DFT results

## monoclinic HfO2(010) between TiN(001) electrodes with 7.5 more O per nm², O atom (bonded to 1 Ti at 1.98 Å and 2 Hf at 2.12 Å; 2.4 Å from the defect's centre; 1.9 Å into the monoclinic HfO2(010) from the electrode's outer plane) at an O vacancy (4.1 Å into the monoclinic HfO2(010) from the electrode's outer plane) in a stack
LAK ΔSCF on r²SCAN geometries results
remark: atoms' shifts narrowly missed their lab check; one small model of the interface; includes a wider rearrangement of the stack; atoms move off their sites; the defect has rebonded away from its first site; a lower structure may be missing; the shift's zero is unsure by a few tenths of an eV
O 1s binding energy minus its mean over atoms 3 to 5.5 Å from the metal in monoclinic HfO₂(010) without the defect: -0.16 eV

## O vacancy near the SiO₂/polar-GaN interfaces, 3.0 Å into the amorphous SiO2 from interface 1, the Ga face, (0001), of GaN against SiO2, total charge +1, reaction: Si-H-Si → Si-Si + H on a nearby anion
r²SCAN + harmonic transition-state theory results
remark: one path at one site in one model; only H's modes are counted; no tunnelling; not checked against measurements
kf,H/kf,D at 125 °C: 2.2
kf,H/kf,D at 400 °C: 1.7

## pristine copper (111) substrate, surface Cu atom (bonded to 9 Cu, and to Si of the adsorbate; 0.1 Å above the adsorbate-free surface's top heavy atom; one of 3 alike) beside the adsorbed product of the step SiHMe3 → SiMe3* + H*, adsorbate coverage of 1.14 per nm²
r²SCAN ΔSCF on r²SCAN+rVV10 geometries results
remark: its lab check passed, but had no case like this; the product may have lower forms
EB(Cu 2p3/2) (EF = 0, calibrated to one experimental line): 932.72 eV
Cu 2p3/2 core-level shift with respect to the substrate line: -0.08 eV
initial-state contribution to the Cu 2p3/2 core-level shift relative to the substrate peak: -0.09 eV
final-state term of ΔEB(Cu 2p3/2) relative to the substrate peak: 0.01 eV

## pentamolybdenum trisilicide (Mo₅Si₃) in #140, W₅Si₃-type phase, stretched in the [001] direction under uniaxial stress conditions
r2SCAN results
remark: past the first instability in r2SCAN
d_min(Mo–Mo) at peak stress (neighbor pairs of the unstrained lattice): 2.65 Å
longest Mo–Mo bond length at peak stress (bonds as defined in the unstrained crystal): 3.64 Å
d_min(Si–Si) at peak stress (neighbor pairs of the unstrained lattice): 3.36 Å
longest Si–Si bond length at peak stress (bonds as defined in the unstrained crystal): 3.36 Å
d_min(Mo–Si) at peak stress (neighbor pairs of the unstrained lattice): 2.38 Å
length of the longest original Mo–Si bond at the stress maximum: 3.63 Å

## acid ionization [Y(C₆H₅O₇)(H₂O)₅](aq) ⇌ H⁺(aq) + [Y(C₆H₄O₇)(H₂O)₅]⁻(aq), ligand, in any protonation state: citrate
ωB97M-V/SMD//B3LYP-D4 with no outer waters and a literature proton hydration energy results
remark: this method missed its lab check; the method's mean absolute error on like measurements is 4.1 log units
−log Ka at 25 °C: 11.9
standard-state reaction Gibbs free energy (25 °C): 67.9 kJ mol⁻¹

## reaction MoBr₄* + H* -> MoBr₃* + HBr* on silicon-terminated Mo₃Si(110) precovered with 14.8 H/nm², 1.35 nm² surface supercell
RPBE//rev-vdW-DF2 results
remark: the layer rearranges into a higher form than its reference, and a lower one may exist; an adsorbed state may be short-lived; the barrier may be too high, as the path starts above the reactants' lowest state
activation energy relative to the separately adsorbed reactants: 1.95 eV

## CH₂CO adsorbate on Ir(100)
optB88-vdW//rev-vdW-DF2 results
remark: the same calculation in rev-vdW-DF2 missed its lab check
Ead (negative = bound): -2.30 eV
formation energy relative to CH₄(g), H₂O(g) and H₂(g): 1.48 eV

## amorphous SiO2 with 4.1 OH per nm², band of the O-H stretch of hydrogen-bonded OH bonded to Si (one mode per cell) at the reacting site before the step O-H* + O-HfBr3* → (O)2HfBr2* + HBr (earlier: HfBr4 binds at O-H and loses Br as HBr), 1.5 nm² cell
PBEsol results
remark: not checked against measurements; one small patch, and a learned potential made the glass
IR band intensity per simulation cell (electric field along the surface normal): 67 km/mol